First-principles data

Pr2Co15Ga2 (space group R-3m) / DFT-r2SCAN / μ_Pr (excl. 4f moments) -0.22 μ_B / μ_Ga (excl. 4f moments) -0.04 μ_B
DyFe4Ge2 (space group P4_2/mnm) / DFT-r2SCAN / μ_Dy (excl. 4f moments) -0.15 μ_B / μ_Fe (excl. 4f moments) 2.68 μ_B / μ_Ge (excl. 4f moments) -0.07 μ_B
CsErMnCl6 (space group P312) / r2SCAN+U+rVV10 / μ_Mn (excl. 4f moments) 4.50 μ_B
ErCo12B6 (space group R-3m) / DFT-r2SCAN / μ_Er (excl. 4f moments) -0.09 μ_B / μ_B (excl. 4f moments) -0.06 μ_B
DyNiO3 (space group Pnma) / r2SCAN+U / μ_Ni (excl. 4f moments) 1.15 μ_B
Ba3SmIr2O9 (space group P6_3/mmc) / DFT-r2SCAN / μ_Ir (excl. 4f moments) 0.18 μ_B
Tb8CrTe13Cl (space group Cmc2_1) / r2SCAN+rVV10 / μ_Cr (excl. 4f moments) 3.08 μ_B
Na3Dy3PaS8 (space group R-3m) / DFT-r2SCAN / μ_Pa (excl. 4f moments) 0.90 μ_B